Calculated properties

Sr(OH)2 (101) surface (Pnma), outermost layer half a layer of O, subsurface 2 H / r2SCAN / position of filled surface states above the valence band edge: 0.28 eV / empty surface state depth below E_C: 0.19 eV / direction-averaged surface stress (tensile positive): 0.0 N/m
SrIrO4 (111) surface (C2/c), outermost layer O, subsurface O and O / r2SCAN / position of filled surface states above the valence band edge: 0.43 eV / direction-averaged surface stress (tensile positive): -0.1 N/m
SrB12H12 (10-10) surface (P31c), outermost layer H, subsurface half a layer of H, BH and BH / r2SCAN / position of filled surface states above the valence band edge: 0.45 eV / empty surface state depth below E_C: 0.43 eV / direction-averaged surface stress (tensile positive): 0.0 N/m
Rb2AgCl3 (Pnma), (101) surface, ending in Ag over 2 Cl / r²SCAN+rVV10 / position of filled surface states above the valence band edge: 0.27 eV / direction-averaged surface stress (tensile positive): 0.1 N/m
CuB2S4O16 (P-1), (-111) surface, ending in 2 O over B / r2SCAN / position of filled surface states above the valence band edge: 0.14 eV / direction-averaged surface stress (tensile positive): -0.1 N/m
cubic CaTa2O6 (100) surface, outermost layer half a layer of CaO2, subsurface 2 O / r2SCAN / position of filled surface states above the valence band edge: 0.24 eV / mean direction-averaged surface stress (tensile positive): 1.7 N/m
Zn2Ti3O8 (210) surface (P4332), outermost layer O, subsurface Zn and TiO3 / r2SCAN / position of filled surface states above the valence band edge: 0.56 eV / direction-averaged surface stress (tensile positive): -0.1 N/m
smithsonite (ZnCO3), (10-17) facet, outermost layer half a layer of ZnO2, subsurface CO and ZnO2 / r2SCAN / position of filled surface states above the valence band edge: 0.43 eV / direction-averaged surface stress (tensile positive): 0.2 N/m